We ran AM05 on LiTi3O6 (No. 8) and found that its magnetic moment is 0.1 μB per atom.
We ran GFN1-xTB (tight binding) on nickel disilicide (NiSi2) (No. 225) (biaxial ε∥ = +0.75%, (001) plane) and found that its lowest optical phonon at the zone centre (negative if imaginary) is 171.6 cm⁻¹.